Computed values

PBEsol on HSE06 geometries gives a Si–Mg defect pair (Si<sub>C</sub>–Mg<sub>Si</sub>) in 4H-carborundum (4H polytype, charge -1, spin 1/2, on the quasi-cubic site of C and the quasi-cubic site of Si, about C3v symmetry, nucleus: C with 3 Si at 1.81 to 1.84 Å and 1 Mg at 2.03 Å, 3.17 Å from the atom with the most spin, mean of 3 alike) an A<sub>iso</sub>(¹³C) of 19.7 MHz, a dipolar part of the ¹³C hyperfine interaction, (A∥ − A<sub>iso</sub>)/2 of 6.06 MHz and a N↑ − N↓ in the atom's Voronoi cell of 0.065 electrons.